Relaxed structures from a DFT study of the reaction H* + H* → H2(g) (recombinative desorption) at neighbouring atoms of two dimers in one row (Ge-H and Ge-H) on otherwise clean Ge(001)-2×1, with one Ga atom as the first atom's partner in its dimer

They can include metastable forms and reference structures, such as a clean host or a free molecule. Learned potentials proposed many of the starting structures, and made any amorphous part.

A slab (GaGe111H34, net moment 1 μB), relaxed in r2SCAN+rVV10 with the first 64 atoms held:
146
Lattice="16.001 0 0 0 16.001 0 0 0 22.5" pbc="T T F"
H 2 0.829 6
H 6 0.829 6
H 10.001 0.829 6
H 14.001 0.829 6
H 2 3.171 6
H 6 3.171 6
H 10.001 3.171 6
H 14.001 3.171 6
H 2 4.829 6
H 6 4.829 6
H 10.001 4.829 6
H 14.001 4.829 6
H 2 7.171 6
H 6 7.171 6
H 10.001 7.171 6
H 14.001 7.171 6
H 2 8.83 6
H 6 8.83 6
H 10.001 8.83 6
H 14.001 8.83 6
H 2 11.172 6
H 6 11.172 6
H 10.001 11.172 6
H 14.001 11.172 6
H 2 12.83 6
H 6 12.83 6
H 10.001 12.83 6
H 14.001 12.83 6
H 2 15.172 6
H 6 15.172 6
H 10.001 15.172 6
H 14.001 15.172 6
Ge 2 2 7
Ge 6 2 7
Ge 10.001 2 7
Ge 14.001 2 7
Ge 2 6 7
Ge 6 6 7
Ge 10.001 6 7
Ge 14.001 6 7
Ge 2 10.001 7
Ge 6 10.001 7
Ge 10.001 10.001 7
Ge 14.001 10.001 7
Ge 2 14.001 7
Ge 6 14.001 7
Ge 10.001 14.001 7
Ge 14.001 14.001 7
Ge 0 2 8.414
Ge 4 2 8.414
Ge 8.001 2 8.414
Ge 12.001 2 8.414
Ge 0 6 8.414
Ge 4 6 8.414
Ge 8.001 6 8.414
Ge 12.001 6 8.414
Ge 0 10.001 8.414
Ge 4 10.001 8.414
Ge 8.001 10.001 8.414
Ge 12.001 10.001 8.414
Ge 0 14.001 8.414
Ge 4 14.001 8.414
Ge 8.001 14.001 8.414
Ge 12.001 14.001 8.414
Ge 4.017 0 9.825
Ge 7.94 0.001 9.824
Ge 12.013 0.003 9.822
Ge 15.942 0.001 9.82
Ge 4.057 3.997 9.818
Ge 7.988 4 9.824
Ge 12.059 4 9.826
Ge 15.986 3.999 9.822
Ge 4.016 8 9.824
Ge 7.957 8.001 9.833
Ge 12.017 7.999 9.827
Ge 15.935 8 9.826
Ge 4.06 12.003 9.819
Ge 7.984 12.001 9.824
Ge 12.048 12 9.825
Ge 15.99 12.003 9.82
Ge 1.97 0 11.143
Ge 2.03 4.001 11.142
Ge 1.969 8 11.142
Ge 2.032 12.003 11.143
Ge 9.974 15.998 11.148
Ge 10.028 4.01 11.154
Ge 9.989 8.001 11.169
Ge 10.02 11.988 11.158
Ge 13.974 0.01 11.319
Ge 6.022 3.989 11.315
Ge 14.032 4 11.324
Ge 5.978 8.004 11.323
Ge 13.969 7.993 11.338
Ge 6.022 12.01 11.323
Ge 14.028 12.004 11.309
Ge 5.973 15.996 11.332
Ge 1.999 2.001 12.53
Ge 9.999 2.002 12.536
Ge 1.998 6 12.533
Ge 1.998 10.001 12.529
Ge 1.999 14.003 12.535
Ge 9.951 13.998 12.524
Ge 10.042 5.995 12.556
Ge 9.997 10.001 12.556
Ge 5.994 1.999 12.789
Ge 14.003 2.001 12.789
Ge 5.974 5.988 12.763
Ge 13.988 5.982 12.797
Ge 5.983 10.008 12.775
Ge 14.01 10.019 12.773
Ge 6.009 14.003 12.799
Ge 14.02 14.004 12.764
Ge 0.088 1.871 14.127
Ge 8.079 1.856 14.13
Ge 3.908 2.128 14.127
Ge 11.917 2.131 14.131
Ge 3.908 5.867 14.129
Ge 8.061 6.024 14.081
Ge 0.081 6.126 14.119
Ge 0.085 9.871 14.119
Ge 8.074 9.998 14.083
Ge 3.908 10.133 14.125
Ge 11.942 10.066 14.115
Ge 3.916 13.87 14.126
Ge 11.916 13.986 14.067
Ge 0.087 14.132 14.131
Ge 8.103 14.102 14.124
Ge 11.931 5.843 14.168
Ge 10.96 0.045 14.918
Ge 0.986 4.002 14.914
Ge 9.024 3.952 14.942
Ge 3.012 8.001 14.91
Ge 0.984 11.999 14.912
Ge 3.013 15.997 14.914
Ga 11.156 7.964 15.014
Ge 8.672 12.031 15.314
Ge 8.697 8.009 15.37
Ge 11.19 12.033 15.353
Ge 0.621 0.002 15.743
Ge 3.376 3.997 15.744
Ge 0.619 7.997 15.731
Ge 3.374 12.002 15.74
Ge 8.58 15.981 15.739
Ge 11.412 3.973 15.76
H 8.084 7.982 16.779
H 8.177 12.004 16.771

A slab (GaGe111H34, net moment 1 μB), relaxed in r2SCAN+rVV10 with the first 64 atoms held:
146
Lattice="16.001 0 0 0 16.001 0 0 0 22.5" pbc="T T F"
H 2 0.829 6
H 6 0.829 6
H 10.001 0.829 6
H 14.001 0.829 6
H 2 3.171 6
H 6 3.171 6
H 10.001 3.171 6
H 14.001 3.171 6
H 2 4.829 6
H 6 4.829 6
H 10.001 4.829 6
H 14.001 4.829 6
H 2 7.171 6
H 6 7.171 6
H 10.001 7.171 6
H 14.001 7.171 6
H 2 8.83 6
H 6 8.83 6
H 10.001 8.83 6
H 14.001 8.83 6
H 2 11.172 6
H 6 11.172 6
H 10.001 11.172 6
H 14.001 11.172 6
H 2 12.83 6
H 6 12.83 6
H 10.001 12.83 6
H 14.001 12.83 6
H 2 15.172 6
H 6 15.172 6
H 10.001 15.172 6
H 14.001 15.172 6
Ge 2 2 7
Ge 6 2 7
Ge 10.001 2 7
Ge 14.001 2 7
Ge 2 6 7
Ge 6 6 7
Ge 10.001 6 7
Ge 14.001 6 7
Ge 2 10.001 7
Ge 6 10.001 7
Ge 10.001 10.001 7
Ge 14.001 10.001 7
Ge 2 14.001 7
Ge 6 14.001 7
Ge 10.001 14.001 7
Ge 14.001 14.001 7
Ge 0 2 8.414
Ge 4 2 8.414
Ge 8.001 2 8.414
Ge 12.001 2 8.414
Ge 0 6 8.414
Ge 4 6 8.414
Ge 8.001 6 8.414
Ge 12.001 6 8.414
Ge 0 10.001 8.414
Ge 4 10.001 8.414
Ge 8.001 10.001 8.414
Ge 12.001 10.001 8.414
Ge 0 14.001 8.414
Ge 4 14.001 8.414
Ge 8.001 14.001 8.414
Ge 12.001 14.001 8.414
Ge 4.057 0.002 9.819
Ge 7.986 0.003 9.822
Ge 12.057 0 9.827
Ge 15.983 0 9.826
Ge 4.019 3.999 9.823
Ge 7.947 4.002 9.829
Ge 12.013 3.998 9.824
Ge 15.948 3.996 9.815
Ge 4.06 7.999 9.821
Ge 7.983 7.999 9.826
Ge 12.044 8.001 9.828
Ge 15.98 8.001 9.828
Ge 4.016 12.002 9.823
Ge 7.958 11.999 9.828
Ge 12.02 12.001 9.822
Ge 15.944 12.005 9.818
Ge 2.029 0.001 11.143
Ge 1.973 4 11.14
Ge 2.029 8.001 11.142
Ge 1.971 12.002 11.143
Ge 9.978 4.012 11.162
Ge 10.018 8 11.164
Ge 9.991 11.985 11.161
Ge 10.025 15.995 11.151
Ge 6.023 0.009 11.317
Ge 5.973 4.005 11.328
Ge 13.983 3.985 11.306
Ge 6.022 7.994 11.327
Ge 14.013 8.003 11.329
Ge 5.979 12 11.317
Ge 13.982 12.015 11.317
Ge 14.025 15.996 11.333
Ge 2 2.001 12.531
Ge 10 1.998 12.544
Ge 1.999 5.999 12.53
Ge 1.999 10.002 12.532
Ge 1.999 14.002 12.532
Ge 10.027 13.993 12.527
Ge 9.962 6.004 12.559
Ge 9.996 9.995 12.555
Ge 5.994 2.001 12.787
Ge 14.007 1.999 12.786
Ge 6.003 5.993 12.796
Ge 14.022 5.978 12.756
Ge 5.985 10.006 12.774
Ge 14.01 10.018 12.77
Ge 5.981 14.008 12.765
Ge 13.988 14.002 12.804
Ge 11.927 1.842 14.136
Ge 3.91 1.875 14.128
Ge 0.089 2.128 14.127
Ge 8.073 2.146 14.139
Ge 0.087 5.863 14.122
Ge 8.082 5.907 14.137
Ge 11.964 5.962 14.115
Ge 3.912 6.132 14.12
Ge 3.91 9.871 14.124
Ge 8.074 9.998 14.086
Ge 0.084 10.134 14.121
Ge 11.945 10.067 14.113
Ge 0.084 13.87 14.126
Ge 8.081 13.985 14.071
Ge 3.91 14.133 14.129
Ge 11.89 14.115 14.125
Ge 9.037 0.055 14.934
Ge 10.948 3.922 14.91
Ge 3.012 4.006 14.914
Ge 0.975 8 14.904
Ge 3.016 12 14.913
Ge 0.987 15.997 14.913
Ga 11.046 8.014 15.022
Ge 8.769 11.996 15.332
Ge 11.278 12.068 15.342
Ge 8.599 7.972 15.354
Ge 3.377 0.004 15.742
Ge 0.621 3.998 15.742
Ge 8.573 4.022 15.743
Ge 3.366 7.999 15.733
Ge 0.624 12 15.739
Ge 11.42 15.983 15.736
H 8.078 8.006 16.799
H 8.202 12.031 16.762

A slab (GaGe111H32, net moment 1 μB), relaxed in r2SCAN+rVV10 with the first 64 atoms held:
144
Lattice="16.001 0 0 0 16.001 0 0 0 22.5" pbc="T T F"
H 2 0.829 6
H 6 0.829 6
H 10.001 0.829 6
H 14.001 0.829 6
H 2 3.171 6
H 6 3.171 6
H 10.001 3.171 6
H 14.001 3.171 6
H 2 4.829 6
H 6 4.829 6
H 10.001 4.829 6
H 14.001 4.829 6
H 2 7.171 6
H 6 7.171 6
H 10.001 7.171 6
H 14.001 7.171 6
H 2 8.83 6
H 6 8.83 6
H 10.001 8.83 6
H 14.001 8.83 6
H 2 11.172 6
H 6 11.172 6
H 10.001 11.172 6
H 14.001 11.172 6
H 2 12.83 6
H 6 12.83 6
H 10.001 12.83 6
H 14.001 12.83 6
H 2 15.172 6
H 6 15.172 6
H 10.001 15.172 6
H 14.001 15.172 6
Ge 2 2 7
Ge 6 2 7
Ge 10.001 2 7
Ge 14.001 2 7
Ge 2 6 7
Ge 6 6 7
Ge 10.001 6 7
Ge 14.001 6 7
Ge 2 10.001 7
Ge 6 10.001 7
Ge 10.001 10.001 7
Ge 14.001 10.001 7
Ge 2 14.001 7
Ge 6 14.001 7
Ge 10.001 14.001 7
Ge 14.001 14.001 7
Ge 0 2 8.414
Ge 4 2 8.414
Ge 8.001 2 8.414
Ge 12.001 2 8.414
Ge 0 6 8.414
Ge 4 6 8.414
Ge 8.001 6 8.414
Ge 12.001 6 8.414
Ge 0 10.001 8.414
Ge 4 10.001 8.414
Ge 8.001 10.001 8.414
Ge 12.001 10.001 8.414
Ge 0 14.001 8.414
Ge 4 14.001 8.414
Ge 8.001 14.001 8.414
Ge 12.001 14.001 8.414
Ge 4.055 0.002 9.816
Ge 7.981 -0.001 9.821
Ge 12.066 -0.001 9.82
Ge 15.989 0.002 9.82
Ge 4.019 4.001 9.827
Ge 7.945 4.001 9.832
Ge 12.008 3.997 9.827
Ge 15.941 3.999 9.82
Ge 4.063 7.999 9.819
Ge 7.988 8.004 9.837
Ge 12.048 8.004 9.828
Ge 15.988 7.999 9.826
Ge 4.019 12 9.824
Ge 7.948 11.999 9.828
Ge 12.017 12 9.824
Ge 15.945 12.003 9.819
Ge 2.029 0.003 11.143
Ge 10.03 0.012 11.133
Ge 1.969 4.001 11.141
Ge 2.035 7.998 11.143
Ge 1.973 12 11.142
Ge 9.973 4.017 11.166
Ge 10.029 7.988 11.178
Ge 9.98 11.981 11.157
Ge 6.017 0.015 11.316
Ge 14.035 0.009 11.323
Ge 5.974 4.016 11.335
Ge 13.973 3.995 11.317
Ge 6.019 7.984 11.332
Ge 14.021 7.993 11.319
Ge 5.978 11.986 11.329
Ge 13.978 12.007 11.319
Ge 1.997 2.002 12.533
Ge 10 1.994 12.539
Ge 1.998 5.998 12.535
Ge 1.998 10.001 12.531
Ge 1.999 14.001 12.527
Ge 10.019 14 12.511
Ge 9.948 5.996 12.581
Ge 9.975 10.011 12.587
Ge 5.987 2.007 12.783
Ge 14 2.004 12.79
Ge 6.033 5.997 12.82
Ge 13.997 5.99 12.775
Ge 5.995 9.989 12.791
Ge 14.017 9.999 12.764
Ge 5.957 14.009 12.755
Ge 14.022 14.011 12.777
Ge 3.906 1.879 14.128
Ge 11.915 1.864 14.135
Ge 0.084 2.133 14.129
Ge 8.066 2.164 14.127
Ge 0.078 5.866 14.122
Ge 3.921 6.134 14.119
Ge 3.911 9.861 14.123
Ge 0.087 10.126 14.12
Ge 0.094 13.873 14.126
Ge 8.054 13.987 14.056
Ge 3.9 14.132 14.13
Ge 11.939 14.201 14.109
Ge 8.1 6.017 14.194
Ge 11.943 6.025 14.162
Ge 8.056 9.808 14.154
Ge 11.977 9.91 14.162
Ge 11.116 12.045 14.827
Ge 0.986 0.005 14.915
Ge 9.002 0.062 14.925
Ge 3.012 4.014 14.914
Ge 10.939 3.958 14.895
Ge 0.979 7.993 14.91
Ge 3.015 11.991 14.908
Ga 10.726 7.966 15.086
Ge 8.691 11.945 15.262
Ge 3.376 0.007 15.743
Ge 0.619 4.003 15.742
Ge 8.575 4.045 15.716
Ge 3.37 7.995 15.739
Ge 0.622 11.997 15.736
Ge 11.394 0.014 15.759
Ge 8.341 7.948 15.809

A slab (GaGe111H32, net moment 1 μB), relaxed in r2SCAN+rVV10 with the first 64 atoms held:
144
Lattice="16.001 0 0 0 16.001 0 0 0 22.5" pbc="T T F"
H 2 0.829 6
H 6 0.829 6
H 10.001 0.829 6
H 14.001 0.829 6
H 2 3.171 6
H 6 3.171 6
H 10.001 3.171 6
H 14.001 3.171 6
H 2 4.829 6
H 6 4.829 6
H 10.001 4.829 6
H 14.001 4.829 6
H 2 7.171 6
H 6 7.171 6
H 10.001 7.171 6
H 14.001 7.171 6
H 2 8.83 6
H 6 8.83 6
H 10.001 8.83 6
H 14.001 8.83 6
H 2 11.172 6
H 6 11.172 6
H 10.001 11.172 6
H 14.001 11.172 6
H 2 12.83 6
H 6 12.83 6
H 10.001 12.83 6
H 14.001 12.83 6
H 2 15.172 6
H 6 15.172 6
H 10.001 15.172 6
H 14.001 15.172 6
Ge 2 2 7
Ge 6 2 7
Ge 10.001 2 7
Ge 14.001 2 7
Ge 2 6 7
Ge 6 6 7
Ge 10.001 6 7
Ge 14.001 6 7
Ge 2 10.001 7
Ge 6 10.001 7
Ge 10.001 10.001 7
Ge 14.001 10.001 7
Ge 2 14.001 7
Ge 6 14.001 7
Ge 10.001 14.001 7
Ge 14.001 14.001 7
Ge 0 2 8.414
Ge 4 2 8.414
Ge 8.001 2 8.414
Ge 12.001 2 8.414
Ge 0 6 8.414
Ge 4 6 8.414
Ge 8.001 6 8.414
Ge 12.001 6 8.414
Ge 0 10.001 8.414
Ge 4 10.001 8.414
Ge 8.001 10.001 8.414
Ge 12.001 10.001 8.414
Ge 0 14.001 8.414
Ge 4 14.001 8.414
Ge 8.001 14.001 8.414
Ge 12.001 14.001 8.414
Ge 4.012 0 9.824
Ge 7.936 0 9.822
Ge 12.013 0 9.825
Ge 15.936 0 9.822
Ge 4.059 3.998 9.818
Ge 7.99 4 9.823
Ge 12.061 4.001 9.825
Ge 15.989 3.998 9.819
Ge 4.012 8 9.823
Ge 7.955 8.001 9.833
Ge 12.014 8 9.832
Ge 15.929 8.001 9.829
Ge 4.059 12.003 9.818
Ge 7.99 12.001 9.824
Ge 12.061 11.999 9.826
Ge 15.989 12.004 9.819
Ge 1.965 0 11.143
Ge 9.966 0 11.145
Ge 2.032 4 11.14
Ge 1.965 8 11.142
Ge 2.032 12.002 11.14
Ge 10.028 4.013 11.152
Ge 9.98 8 11.177
Ge 10.028 11.99 11.153
Ge 5.969 0 11.327
Ge 13.972 0 11.329
Ge 6.026 3.99 11.314
Ge 14.037 3.997 11.319
Ge 5.976 8 11.319
Ge 13.965 8 11.349
Ge 6.025 12.011 11.314
Ge 14.038 12.004 11.319
Ge 2 2.001 12.53
Ge 10.003 2.003 12.529
Ge 2.001 5.999 12.53
Ge 2.001 10.002 12.528
Ge 2 14 12.533
Ge 10.003 13.999 12.532
Ge 10.057 5.998 12.572
Ge 10.058 10.003 12.57
Ge 5.998 2 12.788
Ge 14.003 2 12.786
Ge 5.976 5.99 12.763
Ge 13.997 5.976 12.792
Ge 5.976 10.01 12.764
Ge 13.997 10.025 12.793
Ge 5.998 14.001 12.786
Ge 14.004 14.001 12.784
Ge 0.087 1.87 14.126
Ge 8.086 1.863 14.121
Ge 3.912 2.13 14.125
Ge 11.916 2.119 14.122
Ge 3.91 5.867 14.126
Ge 8.054 6.047 14.098
Ge 0.086 6.125 14.117
Ge 0.088 9.874 14.116
Ge 8.055 9.952 14.096
Ge 3.909 10.135 14.125
Ge 3.914 13.872 14.126
Ge 11.919 13.884 14.125
Ge 0.086 14.128 14.128
Ge 8.085 14.137 14.123
Ge 11.953 5.826 14.175
Ge 11.952 10.175 14.174
Ge 3.013 0 14.911
Ge 11.013 0.001 14.894
Ge 0.989 4 14.912
Ge 9.016 3.965 14.932
Ge 3.016 8.001 14.906
Ge 0.989 11.999 14.913
Ge 9.016 12.035 14.93
Ga 11.271 8.001 14.972
Ge 8.789 8 15.39
Ge 0.624 -0.001 15.739
Ge 8.626 0 15.736
Ge 3.38 3.997 15.742
Ge 0.625 8 15.727
Ge 3.38 12.004 15.743
Ge 11.402 3.957 15.762
Ge 11.402 12.044 15.761
